Computed values

Task: estimate the r2SCAN result for TaVRuAl (space group F-43m).
Answer: magnetic moment 0.75 μB per atom

Task: estimate the HSE06 result for substitutional gallium on the zinc site (Ga_Zn) in Ag1 Pd2 Zn1 (space group P4/mmm) (12.5% Ga).
Answer: density of states within about 0.4 eV of the Fermi level 0.206 states/eV per atom

Task: estimate the HSE06 result for In1 Se4 Y8(101) (space group I4/m) (11.3 Å film).
Answer: theoretical band gap 0.00 eV

Task: estimate the WC result for substitutional lithium on the silver site (Li_Ag) in Ag1 Cu2 Ga1 Sc4 (space group R-3m) (1 in 4).
Answer: density of states within about 0.4 eV of the Fermi level 0.883 states/eV per atom

Task: estimate the PBEsol result for a neutral germanium-on-palladium antisite defect (Ge_Pd) (next to 4 Ge, 4 Ni, 4 Pd and 1 Si) in Ge1 Ni2 Pd2 Si1 (space group P4mm) (24-atom cell).
Answer: density of states within about 0.4 eV of the Fermi level 0.355 states/eV per atom

Task: estimate the LDA result for the (110) surface of MgYPt2 (space group Fm-3m) (7.0 Å film) (remark: doubtful: it includes the strain energy of another functional's geometry).
Answer: surface energy 1.42 J/m²

Q: What does mTASK give for Cd2 Mg2 S2 Se1 Te1 (space group Pm)?
A: The hole mass (harmonic mean over directions) is 0.640 m_e.

Task: estimate the TASK result for Nb1 Ru1 Ta1 W1 (space group F-43m).
Answer: theoretical band gap 0.00 eV